{"formula": "WMoCr", "sg": "I4mm", "xc": "r²SCAN", "net magnetic moment μ [μB per atom]": 0.00}
{"formula": "KFeHfS3", "sg": "P21/m", "xc": "r²SCAN", "net magnetic moment μ [μB per atom]": 0.00}
{"formula": "Cs2Cr(SO4)2·6H2O", "sg": "P21/c", "xc": "r2SCAN+U", "net magnetic moment μ [μB per atom]": 0.13}
{"formula": "V2Ni2Pd", "sg": "P4/mbm", "xc": "r²SCAN", "net magnetic moment μ [μB per atom]": 0.00}
{"formula": "Cr2Zn9Ga3", "sg": "P-3m1", "xc": "r²SCAN", "net magnetic moment μ [μB per atom]": 0.00}
{"formula": "Co6Ni3Ir", "sg": "P21/m", "xc": "r²SCAN", "net magnetic moment μ [μB per atom]": 1.41}
{"formula": "CsK2NpO4", "sg": "C2/m", "xc": "r²SCAN", "net magnetic moment μ [μB per atom]": 0.25}
{"formula": "Y2ScSn2", "sg": "P4/mbm", "xc": "r²SCAN", "net magnetic moment μ [μB per atom]": 0.07}